a freestanding HfO2 membrane with (100) faces and 6 cation layers, derived from the antipolar orthorhombic Pbca polymorph (NH3 adsorbed on both surfaces at 2 per 26 Å² each, indexed to lattice parameters 10.0, 5.2 and 5.0 Å) was studied in LDA on r2SCAN+rVV10 geometries (remark: not checked against measurements; sensitive to the arrangement of H), where its absolute vacuum-level difference between the two surfaces equals 0.00 eV. an M-phase (P21/c) ZrO2 (011) film with 8 layers of metal ions and vacuum on both sides (NH substituted for O on both faces, 3 per face per 38 Å² cell) was studied in HSE06 on r2SCAN+rVV10 geometries (remark: not checked against measurements; sensitive to the arrangement of H), where its absolute vacuum-level difference between the two surfaces equals 0.00 eV and its IP − IP_bare (each from the bulk valence band edge and averaged over both faces) equals -0.69 eV. Within r2SCAN+rVV10, an M-phase (P21/c) Hf0.5Zr0.5O2 (-111) film with 5 layers of metal ions and vacuum on both sides (layered Hf/Zr ordering, 1 adsorbed NH3 per face, 44 Å² surface cell) (remark: not checked against measurements; sensitive to the arrangement of H) is found to have an absolute vacuum-level difference between the two surfaces of 0.01 eV and an IP − IP_bare (each from the bulk valence band edge and averaged over both faces) of -1.53 eV.